Calculated properties

| Crystal | Symmetry | System | Functional | Remark | Result |
|---|---|---|---|---|---|
| SrY2Al9 | R-3m | neutral Al vacancy (site 1 of 3), 48-atom cell | LDA | - | DOS within ~0.4 eV of EF 0.457 states/eV per atom |
| V2Fe3Ge | P6_3/mmc, hexagonal | neutral missing vanadium atom, 36-atom host supercell | BEEF-vdW | doubtful | DOS within ~0.4 eV of EF 1.038 states/eV per atom; spin polarisation of the electronic states near the Fermi level 9.99 %; total spin moment ms of the cell 28.35 μ_B; highest spin moment of any atom 1.770 μ_B |
| A15 Nb3Al | Pm-3n, cubic | Ti on the Nb site, on 1 of 24 sublattice sites | r2SCAN | - | DOS within ~0.4 eV of EF 1.172 states/eV per atom |
| Mo2Al2B7C | Fmm2 | far pair | SG4 | - | DOS within ~0.4 eV of EF 0.276 states/eV per atom |
| rock-salt InAs | - | - | r2SCAN+SOC | doubtful | DOS within ~0.4 eV of EF 0.524 states/eV per atom |
| Ba5V5O14 | P-3m1, trigonal | - | r2SCAN | doubtful: the run may have ended in a false, metastable or unconverged electronic or spin state | DOS within ~0.4 eV of EF 0.263 states/eV per atom; spin polarisation of the electronic states near the Fermi level 96.64 % |
| LaNiP | P6_3/mmc, hexagonal | Zn on the Ni site, on 1 of 12 sublattice sites | HSE06 | - | DOS within ~0.4 eV of EF 0.386 states/eV per atom |
| CuTi2Te4 | I4_1/amd, tetragonal | Ag on the Cu site, on 1 of 4 sublattice sites | HSE06 | doubtful: the cells may be in different spin or electronic states, so their differences needn't come from the stated change | DOS within ~0.4 eV of EF 0.198 states/eV per atom; spin polarisation of the electronic states near the Fermi level 46.19 %; total spin moment ms of the cell 4.338 μ_B; highest spin moment of any atom 0.941 μ_B |
| Mn2Fe3Pt2Ni3 | P4mm, tetragonal | Au on the Ni site (site 2 of 3), with 16.7% gold | PBEsol | not the ground state | DOS within ~0.4 eV of EF 1.028 states/eV per atom; spin polarisation of the electronic states near the Fermi level -11.82 %; total spin moment ms of the cell 30 μ_B; highest spin moment of any atom 2.988 μ_B |
| MgHfNi2 | P4/mmm, tetragonal | - | optPBE-vdW | - | DOS within ~0.4 eV of EF 0.708 states/eV per atom |
| Pt16Au2Ag9 | Imm2, orthorhombic | two solute atoms near each other | r2SCAN | - | DOS within ~0.4 eV of EF 0.862 states/eV per atom; defect–defect interaction energy (negative if attractive) -0.020 eV |
| IrAl3 | P63/mmc | - | HSE12s+SOC | - | DOS within ~0.4 eV of EF 0.179 states/eV per atom |